{"formula": "gas-phase reaction SiI4 + H2O → SiI3(OH) + HI", "xc": "transition-state theory on r2SCAN-D4//PBE0-D3(BJ)", "remark": "not checked against measurements; the barrier from the reactants' complex may be much higher", "log10(k′/s⁻¹), with k′ the pseudo-first-order rate constant at 100 Pa co-reactant and 200 °C": -4.7, "log10(k′/s⁻¹), with k′ the pseudo-first-order rate constant at 100 Pa co-reactant and 300 °C": -3.3, "log10(k′/s⁻¹), with k′ the pseudo-first-order rate constant at 100 Pa co-reactant and 400 °C": -2.4}
{"formula": "isolated K⁰–Sc⁰ atom pair", "case": "energies in the center-of-mass system, classical scattering by the repulsive branch of the lowest state identified", "xc": "scalar-relativistic ωB97M-V", "remark": "not checked against measurements", "MTCS at 100 eV [Å²]": 3.62, "MTCS at 300 eV [Å²]": 2.01, "MTCS at 1000 eV [Å²]": 0.956, "MTCS at 3000 eV [Å²]": 0.426}
{"formula": "reaction of MoO2I2 with N2H4 to form MoO2(NH2NH)I and HI in the gas phase", "xc": "transition-state theory with Eckart tunneling on PW6B95-D3(BJ)//ωB97X-D3(BJ)", "remark": "the same calculation in ωB97M-V missed its lab check on rates", "log₁₀ of the rate coefficient in cm³ molecule⁻¹ s⁻¹ at 100 °C in the high-pressure limit": -16.5, "log₁₀ of the rate coefficient in cm³ molecule⁻¹ s⁻¹ at 200 °C in the high-pressure limit": -16.3, "log₁₀ of the rate coefficient in cm³ molecule⁻¹ s⁻¹ at 300 °C in the high-pressure limit": -16.1, "log₁₀ of the rate coefficient in cm³ molecule⁻¹ s⁻¹ at 400 °C in the high-pressure limit": -15.9}
{"formula": "gas-phase reaction MoO2Br2 + SiH3OH → MoO(OSiH3)(OH)Br2", "case": "second reactant: a molecular model of a lone silanol, in its smallest model; surface modeled: silica", "xc": "PW6B95-D3(BJ)//ωB97X-D3(BJ)", "remark": "not checked against measurements", "H(products) − H(reactants) at 298 K [kJ mol⁻¹]": -18.5}
{"formula": "gas-phase dissociation AlMe(nPr) → AlMe + nPr", "xc": "PBE0-D3(BJ)//ωB97X-D3(BJ)", "remark": "not checked against measurements", "D_0 [eV]": 1.73}
{"formula": "the gas-phase ion-pair formation e⁻ + InMe2(OPh) → InMe2⁺ + OPh⁻ + e⁻", "xc": "ωB97M-V//ωB97X-D3(BJ)", "remark": "not checked against measurements", "thermochemical reaction threshold ΔE(0 K) [eV]": 6.50}
{"formula": "m-HfO2", "case": "hydrogen–lanthanum complex (H(i)–La(Hf)), charge +1, spin 1/2, about C1 symmetry, nucleus: H with 1 O at 0.98 Å, 1 Hf at 2.33 Å and 1 La at 2.85 Å, part of the defect, 3.95 Å from the atom with the most spin", "xc": "PBEsol on HSE06 geometries", "A_iso(¹H) [MHz]": -0.04, "¹H anisotropic hyperfine constant b (A∥ = a + 2b) [MHz]": 0.76, "Voronoi spin population of the atom [electrons]": 0.000}
{"formula": "GaAs", "sg": "No. 216", "case": "interstitial lithium at an extrinsic stacking fault (ESF) on the (111) plane, defect charge of +1", "xc": "r2SCAN (VASP)", "remark": "not checked against measurements; uncertain by about 0.005 eV from the potential step across the fault", "ΔE_seg (most stable site in or adjacent to the polar fault vs. the side where the guest is lower in energy, < 0 if bound) [eV]": -0.021}
{"formula": "diamond cubic Si", "sg": "Fd-3m", "case": "Pd on Si's site, net spin 0 μB at charge 0 and 1 μB at charge -1", "xc": "HISS", "remark": "the spin is unsure", "mass-weighted atomic displacement between the relaxed 0 and -1 charge states [amu^½ Å]": 2.88, "maximum atomic displacement between charge states 0 and -1 [angstrom]": 0.17}
{"formula": "beta-Si3N4", "sg": "P63/m", "case": "Ge on Si's site next to O on N's site, charge +1, on the N site with 3 Si at 1.73 Å, atom: Ge with 3 N at 1.79 Å and 1 O at 1.93 Å, part of the defect", "xc": "r2SCAN", "QTAIM atomic charge of Ge in the ground state [e]": 2.21}
{"formula": "a 6-atom Sb cluster on bare tetragonal W2N(001), of the β-Mo2N type", "case": "lowest flat-lying form", "xc": "PBEsol", "remark": "the surface is metastable, as it has a lower form", "shortest Sb-Sb distance in the cluster [angstrom]": 2.80, "shortest bond length to surface W [angstrom]": 2.81, "net Bader charge of the cluster [e]": -1.06, "m_s of the cluster (Hirshfeld, net) [μB]": 0.0, "cluster–support adhesion energy, E_adh (gas-phase cluster fixed in the adsorbed geometry as reference, positive for binding) [eV]": 22.02}
{"formula": "amorphous In-Ga-Zn-O (In:Ga:Zn = 1:1:2)", "case": "O atom (bonded to 1 Ga and 2 Zn at 1.85 to 1.95 Å), non-defective cell, melt-quench realization 5", "xc": "r2SCAN", "remark": "such values missed their lab check; a learned potential made the glass", "electric quadrupole coupling constant C_Q of the O-17 nucleus [MHz]": 4.39, "EFG tensor asymmetry": 0.12}
{"formula": "an extra Ga atom in hydrogenated amorphous silicon nitride (SiN:H) with 20% H", "case": "charge 0, mean over cells' lowest sites", "xc": "HSE06 on r2SCAN geometries", "remark": "not checked against measurements; the glass is a bond-switching model; the guest binds to a flaw of the glass in some cells", "dissolution energy with respect to a free Ga atom [eV]": -0.94}
{"formula": "the gas-phase dissociative electron attachment e⁻ + AlCl(NH3) → Al(NH3) + Cl⁻", "xc": "r2SCAN-D4//ωB97X-D3(BJ)", "remark": "not checked against measurements; a structure keeps a stray imaginary mode", "thermochemical reaction threshold ΔE(0 K) [eV]": 1.52}
{"formula": "amorphous In-Ga-Zn oxide (In:Ga:Zn = 2:2:1)", "case": "In atom (bonded to 6 O at 2.03 to 2.42 Å), defect-free, quenched sample 8", "xc": "HSE06 on r2SCAN geometries", "remark": "such values missed their lab check, which had only other elements; a learned potential made the glass", "¹¹⁵In quadrupolar coupling constant C_Q [MHz]": -335}
{"formula": "pristine RuAl (110) facet", "case": "C atom (bonded to 3 H and Si; one of 2 alike) of intact adsorbed SiMe2Cl2, θ = 1.00 nm⁻²", "xc": "r2SCAN on r2SCAN+rVV10 geometries", "remark": "at best metastable, as a reacted form is lower; the hole is probably overscreened in this small cell", "Bader charge on C in the core-hole state, including the charge of the hole [e]": -1.47, "number of electrons gained by the adsorbate on core-hole formation from Bader analysis, which overestimates the charge transfer": 0.41}
{"formula": "gaseous TaS⁻", "case": "triplet, anion of: tantalum monosulfide", "xc": "ωB97X-D3(BJ)", "d(Ta–S) [angstrom]": 2.189}
{"formula": "Sn substituting for Ti at the 180° domain wall on (100) in tetragonal BaTiO3", "case": "coherently strained on SrTiO3, defect in the 0 charge state at (0.5, 0.5, 0.5) of the non-polar reference cell, areal defect density on the wall 1/65 Å⁻², flat-wall migration", "xc": "HSE06 on r2SCAN+rVV10 geometries", "remark": "not checked against measurements; the defect partly reverses its neighbours; may not be converged with the cell's length", "domain-wall step barrier through the defect, easier direction [eV]": 0.213, "barrier to the wall stepping through the defect in the less favorable direction [eV]": 0.213, "E_a for domain-wall motion past the defect (overall, easy direction) [eV]": 0.447, "overall migration barrier of the domain wall past the defect in the harder direction [eV]": 0.448}
{"formula": "amorphous carbon-doped silicon oxide (SiCOH) with a methyl/Si molar ratio of unity (represented by Si22C22O33H66)", "case": "one NH3 molecule, diffusion bottleneck in a single cell, its center 1.61 Å from the closest atom of the guest-free glass, closest contact d(H···H) = 1.97 Å", "xc": "r2SCAN on r2SCAN+rVV10 geometries", "remark": "not checked against measurements; the glass is a bond-switching model; one of the path's saddles is unconfirmed, so the barrier may be too low; a lower path may be missing; the top is approximate, as no saddle converged", "permeation activation energy E_P (maximum along the most favorable pathway through the glass, measured from the free gas) [eV]": 0.16, "diffusion barrier (highest point on the lowest-barrier path through the glass, relative to the lowest-energy site) [eV]": 0.38}
{"formula": "Ga2Se3 analogue of monolayer α-In2Se3", "case": "relaxed from a polar start, fourfold metal below and sixfold above", "xc": "r2SCAN+rVV10", "remark": "not checked against measurements", "valence-band maximum (VBM) aligned to the vacuum above the slab (at a fraction 0.32 of the Γ→M line) [eV]": -6.367, "CBM at Γ vs. vacuum (top surface) [eV]": -4.901}
{"formula": "O vacancy with 2 N in place of 2 O beside it near the interface of amorphous Al2O3 on bixbyite In2O3(001)", "case": "in bixbyite In2O3, 0.0 Å from interface 1", "xc": "r2SCAN", "remark": "one site in one model; one charge is only metastable; includes a wider rearrangement of the stack; the same calculation in HSE06 missed its lab check", "+4/+3 thermodynamic transition level with respect to the VBM of bixbyite In2O3 [eV]": 1.94, "+3/+2 thermodynamic transition level with respect to the VBM of bixbyite In2O3 [eV]": 2.26}
{"formula": "Nd-doped polar orthorhombic ZrO2 (Pca2₁) with Nd on 6.25% of cation sites and charge-compensating vacancies on 1.56% of O sites", "case": "(001) film, +2% epitaxial strain, one Zr30Nd2O63 SQS supercell", "xc": "LDA", "remark": "not checked against measurements", "mean static relative permittivity at constant strain": 27.3, "static dielectric constant normal to the film at fixed strain": 28.9, "mean high-frequency relative permittivity": 5.43, "static dielectric constant along the long a axis at fixed strain": 22.9, "static dielectric constant along b at fixed strain": 30.2, "κ along the polar axis c (static, fixed strain)": 28.9}
{"formula": "aqueous Zr(OH)2F-OZr(OH)3 + H2O2 reaction (Zr–O cleaved, etchant O–O bond preserved, ZrO2 cluster model)", "case": "1 M etchant, 3 more waters treated explicitly, bond from the metal to the incoming group forms first", "xc": "PBE0-D3(BJ)/SMD//B3LYP-D4", "remark": "this method missed its lab check; includes the metal's uptake of water; the metal may hold too few waters; forms with a further bridge, which can be much lower, were left out", "complexation free energy at 25 °C (reactant complex minus separated reactants) [kJ mol⁻¹]": -39.5, "ΔG of the first intermediate (bond unbroken, new non-aqua ligand on the metal) vs. separated reactants at 25 °C [kJ mol⁻¹]": -40.5, "Gibbs free energy change from the isolated reactants to the second transition state (hydrogen transfer) at 25 °C [kJ mol⁻¹]": -38.0, "ΔG(IM2) relative to isolated reactants (bond unbroken, new metal-bound group other than H₂O, T = 25 °C) [kJ mol⁻¹]": -73.0, "G(TS3, Zr-O breaking) − ΣG(isolated reactants) at 25 °C [kJ mol⁻¹]": -2.7, "ΔG(separated reactants → product complex) at 25 °C [kJ mol⁻¹]": -48.4}
{"formula": "single Mo adatom on Ru(0001) covered by one pseudomorphic Al layer", "xc": "r2SCAN+rVV10", "remark": "functionals disagree on its spin; the added element's arrangement is assumed", "shortest interatomic distance to Al at the top of the lowest hopping barrier [angstrom]": 2.53, "Δz from the clean surface's topmost atom, at the saddle point of the hop with the lowest activation energy [angstrom]": 2.00, "unsigned Hirshfeld spin moment of the adatom in the transition state for the easiest hop [μB]": 3.14}
{"formula": "Si0.5Ge0.5(100)-(2×1), with one H on each dimer atom", "case": "Cl atom (bonded to Ge of the surface) of reacted Cl2 (split into Cl (on Ge) and Cl (on Si)), coverage 0.82 per nm²", "xc": "r2SCAN on r2SCAN+rVV10 geometries", "remark": "one random arrangement of the alloy; other products may be lower", "Q_Bader of Cl (ground state) [e]": -0.55, "Bader charge on Cl in the core-hole state, including the charge of the hole [e]": 0.09, "number of electrons gained by the adsorbate on core-hole formation from Bader analysis, which overestimates the charge transfer": 0.34}
{"formula": "an isolated pair of neutral Mg and Sr atoms", "case": "lowest electronic state found, head-on collision, by centre-of-mass energy", "xc": "scalar-relativistic CCSD(T)", "remark": "not checked against measurements", "minimum interatomic separation R_min in a collision at 1 eV [angstrom]": 2.850, "minimum interatomic separation R_min in a collision at 3 eV [angstrom]": 2.377, "minimum interatomic separation R_min in a collision at 100 eV [angstrom]": 0.997, "minimum interatomic separation R_min in a collision at 300 eV [angstrom]": 0.717, "minimum interatomic separation R_min in a collision at 1000 eV [angstrom]": 0.4928, "minimum interatomic separation R_min in a collision at 3000 eV [angstrom]": 0.3208}
{"formula": "TiN(100) (clean surface)", "case": "reaction Ru(EtCp)(dmpd) → Ru(dmpd)* + EtCp* (Ru(EtCp)(dmpd) = (2,4-dimethylpentadienyl)(ethylcyclopentadienyl)ruthenium) at a full inhibitor layer of trimethoxy(propyl)silane (bound by Si(nPr)(OMe)3 → SiC5H13O2* + CH3O*; 1.7 per nm²), lateral cell area: 1.78 nm²", "xc": "rev-vdW-DF2//r2SCAN+rVV10", "remark": "not checked against measurements; from a constrained structure, not a true saddle; its electronic state is in doubt", "activation barrier relative to the adsorbed state [eV]": 3.52}
{"formula": "m-phase HfO2(010) film between TiN(001) contacts with 3.7 added oxygen atoms per square nanometer", "case": "N atom (bonded to 5 Ti at 2.02 to 2.13 Å; 2.7 Å from the defect's centre; 2.3 Å into the electrode from the electrode's outer plane) at Si on Ti's site (0.4 Å outside the electrode's outer plane) in a stack", "xc": "r2SCAN", "remark": "one small model of the interface", "topological (Bader) charge of N in the ground state [e]": -1.71}
{"formula": "gas-phase reaction AlH2(dmap) → AlH(CH3N(CH3)CH2CH(CH2)O) + H2", "case": "dmap: 1-dimethylamino-2-propoxide", "xc": "ωB97M(2)//PBE0-D3(BJ)", "remark": "the same calculation in ωB97M-V missed its lab check on main-group barriers", "activation enthalpy of an individual reaction step at 298 K [kJ mol⁻¹]": 261.7}
{"formula": "gas-phase dissociation SnHMe2 → SnHMe + CH3", "xc": "r2SCAN-D4//ωB97X-D3(BJ)", "remark": "not checked against measurements", "D_0 [eV]": 1.67}
{"formula": "monoclinic ZrO2", "sg": "No. 14", "case": "substitutional osmium impurity at the zirconium site, spin state with total moment 3 μB for defect charge +1 and 2 μB for defect charge 0", "xc": "HISS", "remark": "the host also self-traps holes; such values missed their lab check", "free-to-bound emission linewidth at 0 K (hole capture in charge state 0) [eV]": 0.56}
{"formula": "rutile TiO2 with 2 Ti replaced by Ca and 2 oxygen vacancies in a supercell of 8 formula units", "case": "lowest arrangement found, stress-free, space group Ima2, the ideal rutile cell's axes a ≤ b", "xc": "PBEsol on r2SCAN+rVV10 geometries", "remark": "not checked against measurements; the rutile cell is probably only metastable; the rutile cell is partly reconstructed", "site-averaged aa component of the Ti Born effective charge tensor [e]": 4.90, "average Z*_bb(Ti) [e]": 4.90, "average c-axis Born charge of titanium [e]": 5.76, "site-averaged aa component of the Ca Born effective charge tensor [e]": 2.55, "average Z*_bb(Ca) [e]": 2.55, "average c-axis Born charge of calcium [e]": 2.45}